With r²SCAN+rVV10, we obtain for Cs2TcI4Br2 (space group C2/m) an electron DOS effective mass of 5.0 mₑ, an effective density of states in the conduction band at room temperature of 2.8e+20 per cm³, an energy separation to the next conduction band of the same spin of 0.01 eV, an effective mass of holes of 1.1 mₑ, a mh* (DOS) of 2.2 mₑ and a valence band effective density of states Nv at room temperature of 8.3e+19 per cm³. Calculations on triclinic C10H14CdN8O2 (space group P-1, triclinic) with r²SCAN+rVV10 shifted to the HSE06 gap yield a refractive index n (λ → ∞) of 1.68, an electronic dielectric constant of 2.83, a RI at 589 nm of 1.71, a long-wavelength birefringence of 0.293, a birefringence at a wavelength of 589 nm of 0.318 and an Abbe number of 38. Calculations on SrAgIn (space group Imm2) with DFT-r2SCAN yield an ωp of 3.45 eV, a root mean square (RMS) electron velocity on the Fermi surface of 4.99 ×10⁵ m/s, a product of resistivity and mean free path of 23.9 ×10⁻¹⁶ Ω m², a plasma frequency along the direction where it is lowest of 2.53 eV, a highest plasma frequency ωp in any direction of 4.30 eV and a ρ0λ along the best axis of 17.7 ×10⁻¹⁶ Ω m². Calculations on Ta2V4Si3C3 (space group C2/c) with DFT-r2SCAN yield an imaginary dielectric function ε2 (interband only) at 0.5 eV of 85, an imaginary dielectric function ε2 (interband only) at 0.75 eV of 52, an imaginary dielectric function ε2 (interband only) at 1 eV of 33, an imaginary dielectric function ε2 (interband only) at 1.25 eV of 31, an imaginary dielectric function ε2 (interband only) at 1.5 eV of 27 and an imaginary dielectric function ε2 (interband only) at 2 eV of 16.